monoclinic Ga<sub>2</sub>O<sub>3</sub>, W substituting for Ga (W<sub>Ga</sub>), charge +1, spin 1, on the Ga site with 6 O at a mean 2.00 Å, about C1 symmetry, nucleus: Ga with 6 O at 1.92 to 2.08 Å, 3.1 Å from the atom with the most spin
functional: r²SCAN on HSE06 geometries
remark: the isotropic part lacks core polarization; in a test radical the isotropic part was over 25% off the all-electron value
Fermi contact term for ⁶⁹Ga: 136 MHz
⁶⁹Ga anisotropic hyperfine parameter b (A∥ = a + 2b): 1.74 MHz

hexagonal GaN, Co substituting for Ga (Co<sub>Ga</sub>), charge +1, spin 5/2, about C3v symmetry, nucleus: Ga with 4 N at 1.94 to 1.99 Å, 3.2 Å from the atom with the most spin, mean of 3 alike
functional: PBEsol on HSE06 geometries
remark: the isotropic part lacks core polarization
Fermi contact term for ⁶⁹Ga: 2.96 MHz
⁶⁹Ga anisotropic hyperfine parameter b (A∥ = a + 2b): 1.85 MHz

zinc-blende SiGe [F-43m], Ga on Si's site next to Ga on Si's site, an ordered alloy, charge -1, spin 1/2, about C2v symmetry, nucleus: Ga with 4 Ge at 2.42 to 2.45 Å, part of the defect, 2.44 Å from the atom with the most spin, mean of 2 alike
functional: PBEsol on HSE06 geometries
remark: the cell is far too small for this state; the isotropic part lacks core polarization
Fermi contact term for ⁶⁹Ga: -2.32 MHz
⁶⁹Ga anisotropic hyperfine parameter b (A∥ = a + 2b): 12.7 MHz

zinc-blende GaAs [F-43m], Ga on As's site next to Zn on Ga's site, charge 0, spin 1/2, about Cs symmetry, nucleus: Ga with 4 As at 2.45 to 2.46 Å, 6.16 Å from the atom with the most spin, mean of 2 alike
functional: r²SCAN on HSE06 geometries
remark: probably depends on the cell's size; the isotropic part lacks core polarization; in a test radical the isotropic part was over 25% off the all-electron value
Fermi contact term for ⁶⁹Ga: 12.9 MHz
⁶⁹Ga anisotropic hyperfine parameter b (A∥ = a + 2b): 6.01 MHz

3C-GaP, Os substituting for Ga (Os<sub>Ga</sub>), charge 0, spin 1/2, about C3v symmetry, nucleus: Ga with 4 P at 2.36 to 2.40 Å, 3.82 Å from the atom with the most spin, mean of 6 alike
functional: r²SCAN on HSE06 geometries
remark: the isotropic part lacks core polarization; in a test radical the isotropic part was over 25% off the all-electron value
Fermi contact term for ⁶⁹Ga: 27.9 MHz
⁶⁹Ga anisotropic hyperfine parameter b (A∥ = a + 2b): 1.44 MHz